crystal  symmetry  case  theory  remark  energy of formation [eV]
tetragonal Ga$_{3}$AlSb$_{4}$  P$\bar{4}$m2, No. 115  F$_{\mathrm{i}}^{0}$ center, 32-site supercell, all Δμ = 0 relative to the elemental phases  r²SCAN+D4  -  -2.41
hexagonal Ca$_{2}$PtAl$_{3}$  P6$_{3}$/mmc, No. 194  Va$_{\mathrm{Al}}^{0}$ center, 36-site supercell, all Δμ = 0 relative to the elemental phases  PET-OMAD-S (machine-learned potential)  -  1.77
monoclinic HfZrTaSi$_{6}$  P2, No. 3  Va$_{\mathrm{Hf}}^{0}$ center, 36-site supercell, all Δμ = 0 relative to the elemental phases  r²SCAN+SOC  doubtful: it includes the strain energy of another functional's geometry  4.48
TiNbCo5Al  P4/mmm  neutral Al vacancy, 32-atom cell, from the pure elements  r²SCAN  -  2.74
monoclinic Mg$_{3}$Cd$_{3}$S$_{5}$Te  Cm, No. 8  Va$_{\mathrm{Mg}}^{0}$ center (next to 4 S), 36-site supercell, all Δμ = 0 relative to the elemental phases  PBEsol  -  5.33
monoclinic Ga$_{6}$Al$_{2}$NP$_{7}$  Pm, No. 6  H$_{\mathrm{i}}^{0}$ center, 32-site supercell, all Δμ = 0 relative to the elemental phases  PBEsol  doubtful  0.06
rhombohedral WRu$_{3}$Ge$_{4}$  R3, No. 146  Va$_{\mathrm{W}}^{0}$ center, 32-site supercell, all Δμ = 0 relative to the elemental phases  HSE06  doubtful: it includes the strain energy of another functional's geometry  -0.26
monoclinic Ti$_{10}$PdSb$_{5}$  C2, No. 5  Va$_{\mathrm{Sb}}^{0}$ center (next to 10 Ti), 32-site supercell, all Δμ = 0 relative to the elemental phases  SevenNet-0 (machine-learned potential)  -  3.20